First-principles data

- the reaction CH3C(C)C(C)(CH3)O* → CH3C(C)C(CH3)O* + C* on Ru(0001): harmonic transition-state theory on r2SCAN+rVV10//rev-vdW-DF2 (remark: the same calculation in rev-vdW-DF2 missed its lab check on barriers) log10 of the forward rate constant in s⁻¹ (200 °C) 6.0, log10 of the forward rate constant in s⁻¹ (300 °C) 7.4, log10 of the forward rate constant in s⁻¹ (400 °C) 8.3, log10 of the backward rate constant in s⁻¹ (300 °C, per site at unit coverages) 0.4
- bare alpha-Al2O3 (0001), C atom (bonded to O and 2 C) of intact adsorbed hexafluoroacetylacetone (enol), 0.73 nm⁻² coverage: HSE06 ΔSCF on r2SCAN+rVV10 geometries (remark: not checked against measurements; at best metastable, as a reacted form is lower; a bond of the surface opens) core-level C 1s binding-energy shift (relative to C bonded to O and 2 C in gaseous Hhfac, 1.31, 1.36 and 1.52 Å from its heavy neighbours) -1.94 eV
- Ta(Hf) substitutional point defect at the 180° domain wall with (100) wall plane in FE orthorhombic Pca2_1 Hf0.5Zr0.5O2, with the tetragonal pattern reversed and the polar layers in register, cations ordered in planes that alternate along c, charge +1, defect at (0, 0, 0) of the non-polar parent's cell, one defect per 51 Å² of wall, wall moving with oxygen crossing the cation plane: r2SCAN+rVV10 (remark: not checked against measurements; uncorrected for its images' field, which can attract the wall) barrier for the wall to step through the defect (easier direction) 0.176 eV, barrier for the wall to step through the defect (harder direction) 0.242 eV, highest overall climb for the wall to pass the defect (easier direction) 0.192 eV, highest overall climb for the wall to pass the defect (harder direction) 0.242 eV
- polar Pca2₁ Hf0.5Zr0.5O2 containing Sr on 3.12% of cation sites together with compensating O-site vacancies on 1.56% of O sites, (111) layer biaxially strained by -3%, one Zr16Hf15SrO63 quasirandom cell, no configurational averaging: LDA (remark: not checked against measurements) mean static permittivity (at fixed strain) 22.6, static permittivity normal to the film (at fixed strain) 24.1, mean optical permittivity 5.30, static permittivity along the long axis a (at fixed strain) 19.0, static permittivity along b (at fixed strain) 22.7, static permittivity along the polar axis c (at fixed strain) 26.2